First-principles data

When the oxygen vacancy with an added hydrogen atom near the interface of orthorhombic Hf0.5Zr0.5O2(100) deposited on amorphous SiO2 (0.3 Å into the orthorhombic Hf0.5Zr0.5O2 from interface 2) is calculated with r2SCAN meta-GGA (remark: one site in one model; the passivant doesn't stay bonded at the defect; includes a wider rearrangement of the stack; its depth differs with its charge; not checked against measurements), the binding energy (positive if bound) relative to a free H atom (Fermi level at the CBM of orthorhombic Hf0.5Zr0.5O2) is 1.68 eV.

We ran HSE06 hybrid DFT on a Si vacancy with added H near the interface of Si3N4 on Si(001) (3.8 Å into the Si from interface 1) (remark: one site in one model; the passivant doesn't stay bonded at the defect; includes a wider rearrangement of the stack; not checked against measurements) and found that its binding energy (positive if bound) relative to a free H atom (charge +1 before and after) is 3.09 eV.

We ran HISS on an O dangling bond (backed by one Si) with added H near the interface of amorphous SiO2 on monolayer MoS2 (0.7 Å into the amorphous SiO2 from interface 2) (remark: one site in one model; includes a wider rearrangement of the stack; the defect moves or rebonds away from this site; a lower structure may be missing; the same calculation in HSE06 missed its lab check) and found that its binding energy (positive if bound) relative to a free H atom (charge 0 before and after) is 5.40 eV and its binding energy (positive if bound) relative to a free H atom (Fermi level at the VBM of monolayer MoS2) is 4.16 eV.

When B_C with additional H in the near-interface region of SiO2/4H-SiC(11-20) (2.2 Å into the 4H-SiC from interface 1) is calculated with HSE06 hybrid DFT (remark: one site in one model; includes a wider rearrangement of the stack; the passivant doesn't stay bonded at the defect; its depth differs with its charge; not checked against measurements), the binding energy (positive if bound) relative to a free H atom (charge +3 before and after) is 2.55 eV, the binding energy (positive if bound) relative to a free H atom (charge +2 before and after) is 2.51 eV and the binding energy (positive if bound) relative to a free H atom (Fermi level at the VBM of 4H-SiC) is 2.51 eV.

We ran HISS on the near-interfacial P_Si defect with H incorporated in Si4O5N2-on-Si(001) (3.5 Å into the Si from interface 1) (remark: one site in one model; its depth differs with its charge; not checked against measurements) and found that its binding energy (positive if bound) relative to a free H atom (Fermi level at the VBM of Si) is 1.86 eV, its binding energy (positive if bound) relative to a free H atom (Fermi level at mid-gap of Si) is 1.48 eV and its binding energy (positive if bound) relative to a free H atom (Fermi level at the CBM of Si) is 2.18 eV.

When oxygen vacancy with incorporated hydrogen near the interface between amorphous Al2O3 and the amorphous SiO2 beneath it (1.7 Å into the amorphous SiO2 from interface 1) is calculated with HSE06 hybrid DFT (remark: one site in one model; the passivant doesn't stay bonded at the defect; not checked against measurements), the binding energy (positive if bound) relative to a free H atom (Fermi level at the VBM of amorphous Al2O3) is 4.79 eV.

We ran r2SCAN meta-GGA on N on Si's site with added H near the interface of SiO2 on Si0.75Ge0.25(001) strained to Si (3.8 Å into the Si0.75Ge0.25 from interface 1) (remark: one site in one model; not checked against measurements) and found that its binding energy (positive if bound) relative to a free H atom (charge -1 before and after) is 2.30 eV.

When an O vacancy with added H near the interface of amorphous HfO2 on amorphous SiO2 (5.5 Å into the amorphous SiO2 from interface 1) is calculated with r2SCAN meta-GGA (remark: one site in one model; the passivant doesn't stay bonded at the defect; not checked against measurements), the binding energy (positive if bound) relative to a free H atom (charge +2 before and after) is 1.07 eV.

We ran HISS on oxygen vacancy with incorporated hydrogen near the interface between amorphous HfO2 and the amorphous Al2O3 beneath it (5.0 Å into the amorphous Al2O3 from interface 1) (remark: one site in one model; includes a wider rearrangement of the stack; an unsure charge correction; not checked against measurements) and found that its binding energy (positive if bound) relative to a free H atom (charge +1 before and after) is 3.56 eV.

When (V_N + H) near the interface of GaN(0001) with overlying Al2SiO5 (1.5 Å into the GaN from interface 1, the Ga face, (0001), of GaN against Al2SiO5) is calculated with HSE06 hybrid DFT (remark: one site in one model; the passivant doesn't stay bonded at the defect; not checked against measurements), the binding energy (positive if bound) relative to a free H atom (charge 0 before and after) is 2.77 eV and the binding energy (positive if bound) relative to a free H atom (Fermi level at the CBM of GaN) is 2.32 eV.

When N on O's site with added H near the interface of amorphous Al2O3 on amorphous InGaZnO4 (2.5 Å into the amorphous InGaZnO4 from interface 1) is calculated with r2SCAN meta-GGA (remark: one site in one model; includes a wider rearrangement of the stack; the passivant doesn't stay bonded at the defect; not checked against measurements), the binding energy (positive if bound) relative to a free H atom (charge +5 before and after) is 3.39 eV.

We ran HSE06 hybrid DFT on the hydrogen–oxygen-vacancy complex in the vicinity of the Si(001)–SiO2 interface (0.3 Å into the Si from interface 1) (remark: one site in one model; its depth differs with its charge; not checked against measurements) and found that its binding energy (positive if bound) relative to a free H atom (charge 0 before and after) is 1.19 eV.

When a Si dangling bond (backed by three O) with added H near the interface of SiO2 on Si0.5Ge0.5(001) strained to Si (3.2 Å into the amorphous SiO2 from interface 2) is calculated with HSE06 hybrid DFT (remark: one site in one model; a lower structure may be missing; this method missed its lab check), the binding energy (positive if bound) relative to a free H atom (charge 0 before and after) is 4.24 eV, the binding energy (positive if bound) relative to a free H atom (Fermi level at the VBM of Si0.5Ge0.5) is 4.24 eV, the binding energy (positive if bound) relative to a free H atom (Fermi level at mid-gap of Si0.5Ge0.5) is 4.24 eV and the binding energy (positive if bound) relative to a free H atom (Fermi level at the CBM of Si0.5Ge0.5) is 4.24 eV.

We ran HSE06 hybrid DFT on an In dangling bond (backed by two P and one O) with added H near the interface of HfO2 on In-terminated InP(001) (1.0 Å into the InP from interface 2, the lower cation-terminated (001) face of InP against HfO2) (remark: one site in one model; the carrier is trapped on other atoms nearby; a lower structure may be missing; a form with H as a separate proton is probably lower; not checked against measurements) and found that its binding energy (positive if bound) relative to a free H atom (charge 0 before and after) is 2.40 eV.

When a nitrogen dangling bond with two Si neighbours and one Ga neighbour plus an added H atom, near the interface of Si3N4 grown on the polar faces of Al0.25Ga0.75N (1.3 Å into the amorphous Si3N4 from interface 1, the metal face, (0001), of Al0.25Ga0.75N against Si3N4) is calculated with r2SCAN meta-GGA (remark: one site in one model; the carrier is trapped on other atoms nearby; a lower structure may be missing; a form with H as a separate proton is probably lower; not checked against measurements), the binding energy (positive if bound) relative to a free H atom (charge 0 before and after) is 4.36 eV.

We ran HISS on defect complex of C_O and H near the interface of amorphous HfO2 on amorphous InGaZnO4 (6.7 Å into the amorphous InGaZnO4 from interface 1) (remark: one site in one model; includes a wider rearrangement of the stack; an unsure charge correction; not checked against measurements) and found that its binding energy (positive if bound) relative to a free H atom (Fermi level at the CBM of amorphous InGaZnO4) is 4.17 eV.

We ran HISS on an indium dangling bond with two P neighbours and one O neighbour plus an added H atom, near an Al2O3/InP(001) (In-terminated) interface (0.3 Å into the InP from interface 2, the lower cation-terminated (001) face of InP against Al2O3) (remark: one site in one model; a lower structure may be missing; a form with H as a separate proton is probably lower; not checked against measurements) and found that its binding energy (positive if bound) relative to a free H atom (charge 0 before and after) is 2.77 eV.

We ran HISS on an As vacancy plus H close to the interface between Al2O3 and the cation-terminated (001) face of In0.5Ga0.5As (7.9 Å into the In0.5Ga0.5As from interface 1, the upper cation-terminated (001) face of In0.5Ga0.5As against Al2O3) (remark: one site in one model; not checked against measurements) and found that its binding energy (positive if bound) relative to a free H atom (charge +1 before and after) is 1.97 eV, its binding energy (positive if bound) relative to a free H atom (charge 0 before and after) is 2.94 eV, its binding energy (positive if bound) relative to a free H atom (Fermi level at the VBM of In0.5Ga0.5As) is 2.56 eV, its binding energy (positive if bound) relative to a free H atom (Fermi level at mid-gap of In0.5Ga0.5As) is 2.39 eV and its binding energy (positive if bound) relative to a free H atom (Fermi level at the CBM of In0.5Ga0.5As) is 2.81 eV.

We ran HISS on an O vacancy with extra H near the Ga-terminated GaAs(001)/Al2O3 interface (0.1 Å into the amorphous Al2O3 from interface 1, the upper cation-terminated (001) face of GaAs against Al2O3) (remark: one site in one model; not checked against measurements) and found that its binding energy (positive if bound) relative to a free H atom (charge -1 before and after) is 3.25 eV.

When the (V_O + H) complex near the interface of a Hf0.5Zr0.5O2/SiO2 stack on a Si(001) substrate (0.1 Å into the amorphous Hf0.5Zr0.5O2 from interface 2, the first interface of SiO2 with Hf0.5Zr0.5O2) is calculated with HISS (remark: one site in one model; the defect moves or rebonds away from this site; includes a wider rearrangement of the stack; a lower structure may be missing; the passivant doesn't stay bonded at the defect; its depth differs with its charge; not checked against measurements), the binding energy (positive if bound) relative to a free H atom (Fermi level at the VBM of Si) is 2.64 eV and the binding energy (positive if bound) relative to a free H atom (Fermi level at mid-gap of Si) is 1.94 eV.

When In on Si's site with added H near the interface of pseudomorphic Si0.75Ge0.25 on Si(001) (3.4 Å into the Si from interface 1) is calculated with r2SCAN meta-GGA (remark: one site in one model; not checked against measurements), the binding energy (positive if bound) relative to a free H atom (Fermi level at the VBM of Si0.75Ge0.25) is 1.97 eV, the binding energy (positive if bound) relative to a free H atom (Fermi level at mid-gap of Si0.75Ge0.25) is 1.69 eV and the binding energy (positive if bound) relative to a free H atom (Fermi level at the CBM of Si0.75Ge0.25) is 1.40 eV.

When an O vacancy with added H near the interface of amorphous Al2O3 on ZnO(11-20) (0.5 Å into the ZnO from interface 1) is calculated with r2SCAN meta-GGA (remark: one site in one model; not checked against measurements), the binding energy (positive if bound) relative to a free H atom (charge +1 before and after) is 3.58 eV and the binding energy (positive if bound) relative to a free H atom (Fermi level at the CBM of ZnO) is 3.29 eV.

When F on N's site with added H near the interface of Al2O3 on GaN(0001) (0.4 Å into the GaN from interface 1, the Ga face, (0001), of GaN against Al2O3) is calculated with HISS (remark: one site in one model; not checked against measurements), the binding energy (positive if bound) relative to a free H atom (charge +2 before and after) is 1.14 eV, the binding energy (positive if bound) relative to a free H atom (charge +1 before and after) is 3.06 eV, the binding energy (positive if bound) relative to a free H atom (Fermi level at the VBM of GaN) is 3.91 eV and the binding energy (positive if bound) relative to a free H atom (Fermi level at mid-gap of GaN) is 2.01 eV.

We ran HISS on defect complex of N_O and H near the interface of amorphous Al2O3 on amorphous InGa3Zn2O8 (0.2 Å into the amorphous InGa3Zn2O8 from interface 1) (remark: one site in one model; the passivant doesn't stay bonded at the defect; its depth differs with its charge; not checked against measurements) and found that its binding energy (positive if bound) relative to a free H atom (charge +1 before and after) is 3.50 eV.

We ran HISS on oxygen vacancy with incorporated hydrogen near the interface between amorphous SiO2 and the amorphous InGaZnO4 beneath it (1.5 Å into the amorphous SiO2 from interface 2) (remark: one site in one model; not checked against measurements) and found that its binding energy (positive if bound) relative to a free H atom (charge +1 before and after) is 3.81 eV.

We ran HSE06 hybrid DFT on C on O's site with added H near the interface of amorphous Al2O3 on β-Ga2O3(-201) (3.4 Å into the β-Ga2O3 from interface 1) (remark: one site in one model; includes a wider rearrangement of the stack; an unsure charge correction; not checked against measurements) and found that its binding energy (positive if bound) relative to a free H atom (charge +3 before and after) is 3.12 eV.

When an O dangling bond (back-bonded to two Al atoms) with added H near the amorphous Al2O3/monolayer WSe2 interface (1.3 Å into the amorphous Al2O3 from interface 1) is calculated with HSE06+D3(BJ) (remark: one site in one model; the defect moves or rebonds away from this site; a lower structure may be missing; not checked against measurements), the binding energy (positive if bound) relative to a free H atom (Fermi level at the VBM of monolayer WSe2) is 3.75 eV, the binding energy (positive if bound) relative to a free H atom (Fermi level at mid-gap of monolayer WSe2) is 2.88 eV and the binding energy (positive if bound) relative to a free H atom (Fermi level at the CBM of monolayer WSe2) is 2.00 eV.

When the near-interfacial P_Si defect with H incorporated in HfO2-on-Si(001) (0.4 Å into the Si from interface 1, the upper (001) face of Si against HfO2) is calculated with HSE06 hybrid DFT (remark: one site in one model; the passivant doesn't stay bonded at the defect; includes a wider rearrangement of the stack; not checked against measurements), the binding energy (positive if bound) relative to a free H atom (charge -1 before and after) is 0.75 eV.

We ran HISS on the near-interfacial N_Ge defect with H incorporated in GeO2-on-Ge(001) (4.0 Å into the Ge from interface 1) (remark: one site in one model; not checked against measurements) and found that its binding energy (positive if bound) relative to a free H atom (charge 0 before and after) is 3.20 eV, its binding energy (positive if bound) relative to a free H atom (charge -1 before and after) is 2.57 eV, its binding energy (positive if bound) relative to a free H atom (Fermi level at the VBM of Ge) is 3.20 eV, its binding energy (positive if bound) relative to a free H atom (Fermi level at mid-gap of Ge) is 2.99 eV and its binding energy (positive if bound) relative to a free H atom (Fermi level at the CBM of Ge) is 2.84 eV.